First-principles data

With ωB97M-V/SMD//B3LYP-D4 with no outer waters, we obtain for the aqueous conversion of [SnCl(OH)4(H2O)]⁻ (octahedral, singlet) to [SnCl(OH)4]⁻ (trigonal bipyramidal, singlet) (balanced by liquid water) (remark: not checked against measurements) a change in standard Gibbs free energy at 25 °C of -5.2 kJ mol⁻¹.

Calculations on the gas-phase dissociative ionization e⁻ + MeNHNH2 → CH3NHNH + H⁺ + 2 e⁻ (parent molecule: methylhydrazine) with ωB97M-V//ωB97X-D3(BJ) yield a thermochemical threshold at 0 K of 16.83 eV.